HSE03 run on In2GaAlS6(110) surface in C2/c, 8.3 Å film finished: computed bandgap energy = 2.59 eV
SCAN+rVV10 run on Mo2S3Te in P2/m, sheet, 1 layer finished: computed bandgap energy = 1.65 eV
HSE06+D3(BJ) run on Pd2Te2SeS in P3m1, sheet, 2 layers finished: computed bandgap energy = 0.00 eV
PBEsol run on MgZn2Te3(010) surface in Cmc21, 11.4 Å film finished: computed bandgap energy = 1.85 eV
HSE06 run on Mn2ZrWO8(010) surface in Cmmm, 10.5 Å film (remark: not the ground state) finished: computed bandgap energy = 2.25 eV
optB88-vdW run on Ca3AuIn3Ge2(10-10) surface in P-62m, 19.0 Å film finished: computed bandgap energy = 0.00 eV
HSE06 run on BaPbSrCaTe4 in P2/m finished: computed bandgap energy = 2.50 eV
HSE06 run on InGa3Se4Te4 in P1 finished: computed bandgap energy = 1.41 eV